{"formula": "Ta5W2VC8", "sg": "Cm", "case": "neutral C vacancy (next to 6 Ta), 48-atom cell, from the pure elements", "xc": "r²SCAN+SOC", "defect formation enthalpy ΔHf [eV]": 0.61}
{"formula": "La5GaAl2", "sg": "I4/mcm, no. 140", "case": "V_Ga^× defect, 32-atom supercell, referenced to the pure elements", "xc": "r²SCAN+SOC", "remark": "doubtful: it includes the strain energy of another functional's geometry", "defect formation enthalpy ΔHf [eV]": 1.95}
{"formula": "Sn7Ge6Si3", "sg": "Pm", "case": "neutral Ge-on-Si antisite (site 1 of 3), 32-atom cell, from the pure elements", "xc": "r2SCAN", "defect formation enthalpy ΔHf [eV]": -0.13}
{"formula": "CaMg6ZnO8", "sg": "P4/mmm", "case": "neutral Li interstitial, 32-atom cell, from the pure elements", "xc": "r2SCAN", "defect formation enthalpy ΔHf [eV]": 3.83}